DFT results

compound & space group & case & method & remark & result \\
\hline
ZrTa2NbN4 & P-6m2 & neutral vacant Nb site (Va(Nb)), 32-atom supercell & r²SCAN+D3(BJ)-ATM & - & density of electronic states g(E) within roughly 0.4 eV on either side of the Fermi level 0.325 states/eV per atom \\
CrRh8 & I4/mmm & (110) facet, t_film = 11.3 Å & HISS & - & calculated band gap 0.00 eV \\
Ti5Ta5W2 & C2/m & - & hybrid DFT (HSE06) & - & density of electronic states g(E) within roughly 0.4 eV on either side of the Fermi level 0.921 states/eV per atom \\
cesium borohydride (CsBH4) & F-43m & (001) facet, t_film = 14.4 Å & hybrid DFT (HSE06) & - & calculated direct gap Eg,dir 6.668 eV \\
Co3Al & Fm-3m & - & PBEsol+DMFT & - & maximum long-time d-shell magnetic moment in the paramagnetic phase 1.590 μB; max. d-shell μ_inst 1.868 μB \\
Y3Pt2Ni & P21/m & (100) facet, t_film = 10.9 Å & r²SCAN+rVV10 & doubtful: it includes the strain energy of another functional's geometry & surface formation energy 1.36 J/m2 \\
ZnGaNO & Pmc21 & (010) facet, t_film = 5.6 Å & DFT (PBEsol) & - & surface formation energy 1.32 J/m2 \\
MnFe2Ga & Immm & - & DFT (PBEsol) & - & density of electronic states g(E) within roughly 0.2 eV on either side of the Fermi level 1.001 states/eV per atom; mean Fermi velocity ⟨vF⟩ 2.002 10⁵ m/s; spin polarisation near the Fermi level 24.51 %; GH 55.61 GPa; Young's modulus E in the Hill approximation 149.3 GPa; largest atomic spin magnetic moment 2.025 μB \\